P4/mmm K2PdCl4(111) covered by Cmcm ScGe2(001)
functional: r²SCAN+rVV10 with HSE06 band edges
remark: this method failed a lab check: a barrier's change between two metals on one substrate
Schottky barrier height for electrons: 1.60 eV
Schottky barrier height for holes: 1.45 eV

Re3B deposited on 6H-SiC(000-1)
functional: r²SCAN with HSE06 band edges
remark: this method failed its lab check
Schottky barrier height for electrons: 1.18 eV
Schottky barrier height for holes: 1.73 eV

Cmce BaB2Se6(001) covered by P6/mmm TiB2(0001)
functional: r²SCAN+rVV10 with HSE06 band edges
remark: this method failed a lab check: a barrier's change between two metals on one substrate
Schottky barrier height for electrons: 0.36 eV
Schottky barrier height for holes: 2.23 eV

Ni(001) coating on BaWO4(101) (scheelite type)
functional: r²SCAN+rVV10 with HSE06 band edges
Schottky barrier height for electrons: 2.01 eV

P63/mmc MoSe2(0001) covered by Pnma Co2Si(001)
functional: r²SCAN+rVV10 with HSE06 band edges
remark: this method failed a lab check: a barrier's change between two metals on one substrate
Schottky barrier height for electrons: 0.70 eV
Schottky barrier height for holes: 0.71 eV

Pm-3m HoHg(100) on P4/nmm BaHfN2(001)
functional: r²SCAN+rVV10 with HSE06 band edges
remark: this method failed a lab check: a barrier's change between two metals on one substrate; 4f levels left out
Schottky barrier height for electrons: 0.01 eV
Schottky barrier height for holes: 2.13 eV

Bi(0001) coating on ZrO2(001) (baddeleyite structure)
functional: r²SCAN+rVV10 with HSE06 band edges
Schottky barrier height for electrons: 1.67 eV

Ni(111) coating on Ga2O3(11−20) (corundum structure)
functional: r²SCAN+rVV10 with HSE06 band edges
Schottky barrier height for electrons: 1.01 eV
measured: Ni on Ga2O3: Schottky barrier for electrons 1.13 eV (film, XPS)

P21/m Y2S3(10-1) covered by P-6m2 TaN(10-11)
functional: r²SCAN+rVV10 with HSE06 band edges
remark: this method failed a lab check: a barrier's change between two metals on one substrate
Schottky barrier height for electrons: 0.03 eV
Schottky barrier height for holes: 2.31 eV

Fm-3m LaN(100) covered by P6222 NbSi2(10-11)
functional: r²SCAN+rVV10 with HSE06 band edges
remark: this method failed a lab check: a barrier's change between two metals on one substrate
Schottky barrier height for electrons: -0.35 eV
Schottky barrier height for holes: 1.00 eV

P63mc BeO(10-10) covered by P63/mmc CrSb(10-10)
functional: r²SCAN+rVV10 with HSE06 band edges
remark: this method failed a lab check: a barrier's change between two metals on one substrate
Schottky barrier height for electrons: 6.27 eV
Schottky barrier height for holes: 3.32 eV

single-layer MoS2 supported on V(100)
functional: r²SCAN+rVV10 with HSE06 band edges
remark: the sheet didn't stay whole; this method failed a lab check: a barrier's change between two contacts, against spectra
Schottky barrier height for electrons: 1.274 eV
Schottky barrier height for holes: 0.804 eV

a-Zn0.6Hf0.4O1.4 on a Si substrate
functional: r²SCAN with hybrid band edges
remark: a learned potential made the glass; this method failed its lab check
conduction band discontinuity ΔE_c (positive if higher in Zn0.6Hf0.4O1.4): 0.155 eV
valence band discontinuity ΔE_v (positive if higher in Si): 3.345 eV

LaH2 deposited on SiGe(001)
functional: r²SCAN with HSE06 band edges
remark: this method failed its lab check
Schottky barrier height for electrons: 0.32 eV
Schottky barrier height for holes: 0.72 eV

TaIr on Si(110)
functional: r²SCAN with HSE06 band edges
remark: this method failed its lab check
Schottky barrier height for electrons: 0.56 eV
Schottky barrier height for holes: 0.56 eV

VB deposited on Ga2AsSb(001)
functional: r²SCAN with HSE06 band edges
remark: this method failed its lab check
Schottky barrier height for electrons: 0.09 eV
Schottky barrier height for holes: 0.32 eV

Pm-3n Nb3Te(110) on Fd-3m MgSc2S4(110)
functional: r²SCAN+rVV10 with HSE06 band edges
remark: this method failed a lab check: a barrier's change between two metals on one substrate
Schottky barrier height for electrons: 0.08 eV
Schottky barrier height for holes: 2.53 eV

Fm-3m LaN(100) covered by R-3m Sb(0001)
functional: r²SCAN+rVV10 with HSE06 band edges
remark: this method failed a lab check: a barrier's change between two metals on one substrate
Schottky barrier height for electrons: -0.22 eV
Schottky barrier height for holes: 0.87 eV

MoSi2 deposited on InGaP2(110)
functional: r²SCAN with HSE06 band edges
remark: this method failed a lab check: a barrier's change between two contacts on one III–V crystal; this method failed a lab check: a barrier's change between two nitrides or other such compounds on Si or Ge
Schottky barrier height for electrons: 0.59 eV
Schottky barrier height for holes: 1.14 eV

LaZn deposited on Ge(001)
functional: r²SCAN with HSE06 band edges
remark: this method failed its lab check
Schottky barrier height for electrons: 0.20 eV
Schottky barrier height for holes: 0.45 eV

substitutional P on the Si site at the NiSi(101)/Si(111) interface, 2D concentration of 1.95×10¹⁴ atoms per cm²
functional: r2SCAN meta-GGA
remark: an idealized interface; this method failed its lab check
electron barrier height: 0.41 eV
SBH for holes: 0.37 eV

VAu2 deposited on 6H-SiC(000-1)
functional: r²SCAN with HSE06 band edges
remark: this method failed its lab check
Schottky barrier height for electrons: 0.68 eV
Schottky barrier height for holes: 2.23 eV

YIr2 deposited on AlSb(110)
functional: r²SCAN with HSE06 band edges
remark: this method failed its lab check
Schottky barrier height for electrons: 0.86 eV
Schottky barrier height for holes: 0.71 eV

Sn(100) on ZrO2(001) (tetragonal zirconia structure)
functional: r²SCAN+rVV10 with HSE06 band edges
Schottky barrier height for electrons: 1.26 eV